DFT results

## Ba2CdB2O6, (100) slab, thickness ~8 Å, Pb replacing the outermost Ba atoms
DFT (LDA) results
electron affinity: 3.36 eV